DFT results

At the binary-encounter-Bethe (BEB) theory on Hartree-Fock orbitals with an ωB97M-V threshold level, gaseous GeEt3Cl (name: chlorotriethylgermane) (remark: not checked against measurements) shows a peak total electron-impact ionization cross section of 23.0 Å² and an electron energy at the peak of the ionization cross section of 72 eV. At the binary-encounter-Bethe (BEB) theory on Hartree-Fock orbitals with an ωB97M-V threshold level, gaseous ZnMe(OPh) (name: methyl(phenoxo)zinc) (remark: not checked against measurements) shows a peak total electron-impact ionization cross section of 19.3 Å² and an electron energy at the peak of the ionization cross section of 78 eV.